InOBr in Pmmn, +4.5% uniaxial strain parallel to [010] / vdW-DF-cx / min. optical phonon freq. at Γ (imag. as negative): 49.12 1/cm
TaNF in Cmmm / GGA-PBEsol / mass per unit volume: 9.419 g/cm^3 / mean distance to the closest neighbouring atom: 2.038 Å / lattice constant a: 6.748 Å / lattice parameter b: 7.579 Å / lattice constant c: 2.950 Å / mean distance between the tantalum site and the 6 closest atoms: 2.102 Å
Ti$_{5}$Cr$_{2}$N$_{7}$ in C2/m, C2/m ordered phase, 38% dissimilar pairs / revPBE (remark: doubtful: it includes the strain energy of another functional's geometry) / ΔH$_{f}$: -1.19 eV atom⁻¹
TaCo2P in I41/amd / GGA-PBE / net magnetic moment μ: 0.00 μB/atom
Sb$_{16}$Te$_{3}$ in R$\bar{3}$m, +3% biaxial strain parallel to (0001), zero out-of-plane strain / PBE+D3(BJ) / mean distance to the closest neighbouring atom: 3.002 Å / distance from tellurium to the closest atom in its first coordination shell: 3.054 Å / longest Te–neighbour distance in the first coordination sphere: 3.199 Å
roquesite (CuInS$_{2}$) / GGA-PBE / lattice constant a: 5.580 Å / lattice constant c: 11.24 Å / mass per unit volume: 4.603 g/cm^3 / mean distance to the closest neighbouring atom: 2.380 Å / shortest Cu nearest-neighbor distance: 2.335 Å [experiment: a = 5.52 Å (298 K), density = 4.75 g/cm³ (chalcopyrite)]
In$_{2}$GaSe$_{3}$, two-dimensional (2D) nanosheet / GGA-PBE / CBM depth below vacuum: 4.12 eV
GaY$_{2}$H$_{9}$ in P$\bar{3}$m1 / GGA-PBE / calculated smallest direct gap: 2.522 eV
dhcp La in P6$_{3}$/mmc, starting from the P63/mmc structure / rSCAN / density of states N(E) averaged over approximately E$_{F}$ ± 0.2 eV: 1.351 states/eV per atom
rock-salt LaAs in Fm-3m, at 3 GPa / GGA-PBEsol (remark: without LO-TO splitting) / highest optical phonon frequency at Γ: 141 1/cm
ScGa$_{3}$Al$_{2}$N$_{6}$ in P3m1 / GGA-PBE / effective mass of electrons: 0.23 m_0
Cs$_{2}$AuInI$_{6}$ in P4/mmm / r2SCAN meta-GGA / lattice constant a: 5.910 Å / lattice constant c: 12.01 Å / mass per unit volume: 5.298 g/cm^3 / mean distance to the closest neighbouring atom: 3.165 Å